Relaxed structures from a DFT study of the aqueous equilibrium [Co(C3H4N2)2(H2O)4]²⁺ ⇌ [Co(C3H4N2)2(OH)(H2O)3]⁺ + H⁺; ligand, in any protonation state: pyrazole

They can include metastable forms and fragments. Learned potentials proposed many of the starting structures.

A dissolved species (6 C, 1 Co, 13 H, 4 N and 3 O atoms, charge +1, quartet), relaxed in B3LYP-D4 in a continuum of water:
27
pbc="F F F"
Co 0.002 0.29 -1.222
C 1.021 -1.792 0.827
C 2.221 -2.293 1.359
C 3.225 -1.636 0.656
N 2.616 -0.812 -0.22
N 1.275 -0.893 -0.135
H -0.008 -2.03 1.091
H 2.343 -3.03 2.149
H 4.31 -1.692 0.712
C -2.926 1.079 1.661
C -2.366 2.353 1.666
C -1.349 2.302 0.697
N -1.297 1.081 0.142
N -2.259 0.358 0.741
H -3.739 0.641 2.236
H -2.655 3.199 2.284
H -0.657 3.077 0.375
O 1.291 2.027 -1.289
O -1.487 -1.543 -1.153
O -0.162 0.282 -3.117
H 3.051 -0.179 -0.889
H -2.391 -0.612 0.447
H 1.995 1.962 -1.954
H 1.745 2.25 -0.461
H -2.084 -1.522 -1.917
H -1.047 -2.406 -1.204
H -0.667 -0.46 -3.48

A dissolved species (6 C, 1 Co, 15 H, 4 N and 4 O atoms, charge +1, quartet), relaxed in B3LYP-D4 in a continuum of water:
30
pbc="F F F"
Co -0.39 -0.621 0.782
C 3.281 1.421 0.177
C 2.546 2.573 0.436
C 1.242 2.115 0.701
N 1.188 0.78 0.614
N 2.431 0.381 0.298
H 4.327 1.267 -0.082
H 2.905 3.599 0.431
H 0.346 2.68 0.95
C -2.444 -0.689 -2.879
C -1.604 0.337 -3.304
C -0.751 0.581 -2.207
N -1.055 -0.238 -1.195
N -2.077 -0.997 -1.618
H -3.261 -1.21 -3.374
H -1.608 0.836 -4.269
H 0.058 1.301 -2.102
O -1.694 1.053 1.471
O 1.116 -2.152 0.174
O -1.875 -1.916 0.973
O 0.378 -1.043 2.829
H -1.582 -2.767 1.327
H -1.638 1.209 2.427
H 1.251 -2.834 0.852
H 0.828 -0.282 3.229
H -2.438 -1.681 -0.941
H 0.867 -2.637 -0.629
H -0.326 -1.276 3.456
H -2.624 0.824 1.314
H 2.605 -0.615 0.158

A dissolved species (6 C, 1 Co, 15 H, 4 N and 4 O atoms, charge +1, quartet), relaxed in B3LYP-D4 in a continuum of water:
30
pbc="F F F"
Co 0.283 0.779 0.443
C 2.005 -2.933 -0.57
C 1.66 -3.304 0.725
C 1.096 -2.145 1.292
N 1.1 -1.143 0.404
N 1.652 -1.64 -0.715
H 2.471 -3.484 -1.385
H 1.798 -4.276 1.193
H 0.687 -1.989 2.288
C -3.393 0.962 -1.392
C -3.195 -0.39 -1.724
C -1.946 -0.691 -1.17
N -1.458 0.408 -0.556
N -2.345 1.425 -0.691
H -4.236 1.614 -1.627
H -3.857 -1.049 -2.283
H -1.382 -1.623 -1.174
O -0.513 0.563 2.427
O 1.276 1.093 -1.524
O -0.464 2.844 0.431
O 2.113 1.527 1.336
H -0.656 3.194 1.314
H -1.122 1.272 2.687
H 2.067 1.656 -1.499
H 2.939 1.236 0.916
H 0.151 0.524 3.135
H 0.69 1.502 -2.181
H 1.756 -1.028 -1.524
H 2.181 2.494 1.397
H -1.358 2.603 0.025

A dissolved species (6 C, 1 Co, 11 H, 4 N and 2 O atoms, charge +1, quartet), relaxed in B3LYP-D4 in a continuum of water:
24
pbc="F F F"
Co 1.026 -0.765 -0.315
C -2.155 0.964 -2.388
C -2.208 -0.277 -3.014
C -1.178 -1.026 -2.419
N -0.542 -0.29 -1.496
N -1.149 0.912 -1.493
H -2.75 1.866 -2.51
H -2.899 -0.595 -3.791
H -0.866 -2.052 -2.607
C 0.952 2.013 2.817
C 0.161 1.053 3.439
C 0.087 -0.006 2.516
N 0.785 0.291 1.411
N 1.298 1.518 1.612
H 1.291 2.996 3.138
H -0.296 1.111 4.423
H -0.432 -0.959 2.593
O 2.788 -0.416 -0.887
O 0.522 -2.684 0.256
H 3.025 -0.811 -1.739
H 0.371 -3.319 -0.464
H -0.837 1.647 -0.86
H 1.125 -3.127 0.877
H 1.881 1.956 0.9

A dissolved species with 12 outer waters (6 C, 1 Co, 39 H, 4 N and 16 O atoms, charge +1, quartet), relaxed in B3LYP-D4 in a continuum of water:
66
pbc="F F F"
Co -0.938 -0.741 0.404
C 0.574 -4.649 -0.109
C 0.062 -4.895 1.161
C -0.509 -3.67 1.56
N -0.354 -2.75 0.602
N 0.3 -3.361 -0.399
H 1.103 -5.285 -0.815
H 0.097 -5.827 1.718
H -1.022 -3.412 2.485
C -4.347 -0.276 -1.929
C -4.19 -1.633 -2.235
C -3.065 -2.016 -1.489
N -2.604 -0.96 -0.798
N -3.387 0.122 -1.066
H -5.098 0.432 -2.283
H -4.797 -2.249 -2.896
H -2.571 -2.984 -1.418
O -2.145 -0.777 2.176
O 0.247 -0.778 -1.462
O -1.295 1.414 0.142
O 0.804 -0.202 1.558
H -1.402 1.889 0.999
H -2.921 -0.174 2.068
H 1.12 -0.318 -1.435
H 1.609 -0.687 1.258
H -1.653 -0.458 2.968
H -0.268 -0.329 -2.169
H 0.528 -2.809 -1.227
H 1.066 0.754 1.556
H -2.174 1.369 -0.302
O -0.98 2.609 2.608
H -0.028 2.718 2.367
H -1.295 3.487 2.868
O 4.07 2.374 2.683
H 4.327 1.417 2.675
H 4.124 2.644 3.612
O -4.296 0.804 1.524
H -4.054 0.706 0.569
H -4.156 1.742 1.722
O -1.349 0.61 -3.282
H -1.697 0.108 -4.035
H -2.11 0.724 -2.679
O 0.484 2.58 -3.749
H -0.257 1.931 -3.671
H 0.169 3.278 -4.343
O -0.431 0.262 4.076
H -0.664 1.165 3.772
H 0.222 -0.027 3.407
O 2.869 1.22 -4.062
H 2.749 0.472 -4.667
H 2.011 1.706 -4.079
O 0.85 2.759 -1.001
H 0.039 2.293 -0.691
H 0.732 2.861 -1.972
O 1.556 2.416 1.681
H 1.599 2.735 0.76
H 2.474 2.459 2.053
O 2.611 0.646 -1.377
H 2.815 0.764 -2.336
H 2.078 1.442 -1.138
O 3.117 -1.22 0.523
H 3.045 -0.599 -0.244
H 3.14 -2.113 0.148
O 4.752 -0.275 2.52
H 4.522 -0.764 3.325
H 4.192 -0.673 1.811

A dissolved species with 12 outer waters (6 C, 1 Co, 39 H, 4 N and 16 O atoms, charge +1, quartet), relaxed in B3LYP-D4 in a continuum of water:
66
pbc="F F F"
Co -0.469 0.495 -0.037
C 2.879 3.153 -0.521
C 2.199 3.899 0.436
C 1.014 3.176 0.67
N 0.983 2.071 -0.085
N 2.12 2.074 -0.798
H 3.832 3.31 -1.023
H 2.513 4.833 0.895
H 0.193 3.395 1.349
C -2.008 0.33 -3.955
C -1.301 1.499 -4.22
C -0.649 1.807 -3.008
N -0.942 0.893 -2.079
N -1.761 0.01 -2.668
H -2.656 -0.285 -4.576
H -1.263 2.05 -5.157
H 0.011 2.639 -2.769
O -1.992 1.913 0.625
O 1.135 -0.975 -0.409
O -1.794 -1.037 -0.155
O 0.001 0.139 2.073
H -1.475 -1.836 0.285
H -2.288 1.64 1.52
H 0.891 -1.738 0.161
H 0.833 0.568 2.4
H -2.086 -0.767 -2.079
H 1.119 -1.3 -1.339
H -0.745 0.427 2.649
H -2.797 1.879 0.052
H 2.331 1.346 -1.508
O 2.449 1.086 2.807
H 2.924 0.555 2.12
H 2.546 2.006 2.517
O 3.526 -0.563 0.886
H 2.701 -0.635 0.349
H 3.532 -1.405 1.402
O 1.145 -1.695 -3.057
H 0.339 -1.51 -3.566
H 1.428 -2.58 -3.334
O 3.037 0.388 -2.845
H 3.816 0.005 -2.379
H 2.428 -0.364 -2.998
O -3.728 -1.515 2.735
H -4.502 -1.724 3.279
H -4.079 -1.309 1.826
O -2.393 0.832 3.165
H -2.927 -0.001 3.123
H -2.623 1.267 3.998
O 3.158 -2.934 2.272
H 2.173 -2.882 2.198
H 3.343 -2.88 3.222
O -4.27 1.651 -0.884
H -4.389 0.715 -0.579
H -4.061 1.583 -1.828
O -1.976 -3.652 2.334
H -2.352 -4.161 1.6
H -2.614 -2.913 2.481
O -4.285 -0.861 0.175
H -3.258 -0.967 0.006
H -4.718 -1.559 -0.339
O 5.177 -0.481 -1.301
H 4.667 -0.569 -0.457
H 5.516 -1.369 -1.487
O 0.495 -2.537 1.8
H 0.296 -1.606 2.058
H -0.347 -3.023 1.971
